| crystal | space group | theory | remark | result |
|---|---|---|---|---|
| KPaSb2 | R-3m | r2SCAN+rVV10 shifted to the HSE06 gap | - | calculated onset above band gap 0.22 eV; onset of direct absorption at 10 per μm 1.73 eV; direct absorption at 589 nm 24 per μm; efficiency of an ideal solar cell 0.5 μm thick by direct absorption 25.1 % |
| AgGeO3 | Pmma | r2SCAN+rVV10 shifted to the HSE06 gap | - | calculated onset above band gap 0.11 eV; onset of direct absorption at 10 per μm 2.27 eV; direct absorption at 589 nm 0.00 per μm; efficiency of an ideal solar cell 0.5 μm thick by direct absorption 14.7 % |
| ZnPtPuO6 | P-31c | r2SCAN shifted to the HSE06 gap | - | calculated onset above band gap 0.13 eV; onset of direct absorption at 10 per μm 2.26 eV; direct absorption at 589 nm 0.00 per μm; efficiency of an ideal solar cell 0.5 μm thick by direct absorption 15.4 % |
| B1 Ba1 Cu1 Se3 | C2/m, no. 12 | r2SCAN+rVV10 shifted to the HSE06 gap | - | calculated onset above band gap 0.00 eV; onset of direct absorption at 10 per μm 2.99 eV; direct absorption at 589 nm 7.1 per μm; efficiency of an ideal solar cell 0.5 μm thick by direct absorption 30.0 % |
| LiSrCeS3 | Pnma | r2SCAN shifted to the HSE06 gap | - | calculated onset above band gap 0.09 eV; onset of direct absorption at 10 per μm 4.75 eV; direct absorption at 589 nm 0.00 per μm; efficiency of an ideal solar cell 0.5 μm thick by direct absorption 5.3 % |
| B1 Mn1 O3 | C2/c, no. 15 | r2SCAN+U shifted to the HSE06 gap | - | calculated onset above band gap 0.16 eV; onset of direct absorption at 10 per μm 3.11 eV; direct absorption at 589 nm 0.00 per μm; efficiency of an ideal solar cell 0.5 μm thick by direct absorption 17.5 % |
| Cu3 O6 Sc1 | Cmmm, no. 65 | r2SCAN shifted to the HSE06 gap | - | calculated onset above band gap 0.04 eV; onset of direct absorption at 10 per μm 2.27 eV; direct absorption at 589 nm 5.9 per μm; efficiency of an ideal solar cell 0.5 μm thick by direct absorption 25.9 % |
| Ti3O5 | P2/c | r2SCAN+U shifted to the HSE06 gap | - | calculated onset above band gap 0.13 eV; onset of direct absorption at 10 per μm 1.88 eV; direct absorption at 589 nm 24 per μm; efficiency of an ideal solar cell 0.5 μm thick by direct absorption 25.2 % |
| C<sub>4</sub>H<sub>12</sub>I<sub>5</sub>N | C2/c, no. 15 | r2SCAN+rVV10 shifted to the HSE06 gap | - | calculated onset above band gap 0.00 eV; onset of direct absorption at 10 per μm 2.03 eV; efficiency of an ideal solar cell 0.5 μm thick by direct absorption 23.8 % |
| Ba2AgCuTe2F2 | P-4m2 | r2SCAN shifted to the HSE06 gap | - | calculated onset above band gap 0.43 eV; onset of direct absorption at 10 per μm 3.32 eV; direct absorption at 589 nm 0.00 per μm; efficiency of an ideal solar cell 0.5 μm thick by direct absorption 8.8 % |
| Co1 Fe3 O24 P6 V2 | P1, no. 1 | r2SCAN+U shifted to the HSE06 gap | - | calculated onset above band gap 0.05 eV; onset of direct absorption at 10 per μm 3.82 eV; direct absorption at 589 nm 0.00 per μm; efficiency of an ideal solar cell 0.5 μm thick by direct absorption 5.3 % |
| Ac3Cu2MnO9 | P-3m1 | r2SCAN+U shifted to the HSE06 gap | - | calculated onset above band gap 0.02 eV; onset of direct absorption at 10 per μm 1.20 eV; efficiency of an ideal solar cell 0.5 μm thick by direct absorption 32.8 % |
| Ca1 Cr1 Li3 N3 | R-3, no. 148 | r2SCAN shifted to the HSE06 gap | - | calculated onset above band gap 0.00 eV; onset of direct absorption at 10 per μm 1.94 eV; efficiency of an ideal solar cell 0.5 μm thick by direct absorption 19.6 % |
| Cl4 Cu1 Rb1 | P2<sub>1</sub>/c, no. 14 | r2SCAN+rVV10 shifted to the HSE06 gap | - | calculated onset above band gap 0.12 eV; onset of direct absorption at 10 per μm 2.10 eV; direct absorption at 589 nm 11 per μm; efficiency of an ideal solar cell 0.5 μm thick by direct absorption 20.8 % |
| Sc2 Sm1 Te6 Tl3 | C2/m, no. 12 | r2SCAN+rVV10 shifted to the HSE06 gap | 4f levels left out | calculated onset above band gap 1.13 eV; onset of direct absorption at 10 per μm 2.31 eV; direct absorption at 589 nm 2.1 per μm; efficiency of an ideal solar cell 0.5 μm thick by direct absorption 7.5 % |
| Ba6 F3 N2 P1 | C2/m, no. 12 | r2SCAN+rVV10 shifted to the HSE06 gap | - | calculated onset above band gap 0.07 eV; onset of direct absorption at 10 per μm 2.70 eV; direct absorption at 589 nm 4.7 per μm; efficiency of an ideal solar cell 0.5 μm thick by direct absorption 23.3 % |